Computed values

hexagonal Mg₂Ba₂Sb₂O [No. 194], neutral V_Sb, 42-atom simulation cell by WC (remark: doubtful) => net spin magnetic moment per cell 0.000 μ_B, largest on-site spin moment 0.000 μ_B
orthorhombic ordered Al₀.₅Ga₀.₅BiO₄ [No. 71] by MACE-MPA-0 (machine-learned potential) => incompressibility 166 GPa
hexagonal Ga₂Ti₆As(101̄0) surface [No. 189], 18.1 Å thick film by r²SCAN => average nearest-neighbor distance 2.618 Å, separation of the film's two opposite outermost atomic planes 16.55 Å, minimum atomic pair distance r_min 2.529 Å
Ba3OS2 [P-3m1], neutral Ba vacancy (next to 6 S), 24-atom cell by r²SCAN => net spin magnetic moment per cell 2 μ_B, largest on-site spin moment 0.166 μ_B